MgCrSiO₄ (Imma, #74), element: Si by PBEsol, harmonic → PBEsol frequency of the lowest zone-center optical mode (imaginary given as negative) 145 1/cm, PBEsol wavenumber of the highest mode at q = 0 with no LO-TO correction 878 1/cm, min ωph(q) over cell-doubling q (PBEsol, < 0 if imaginary) 83 1/cm, PBEsol minimum phonon frequency ω_min (negative if imaginary, otherwise set to 0) 0 1/cm, ω_max (PBEsol phonons) 950 1/cm, average phonon frequency (PBEsol) 426 1/cm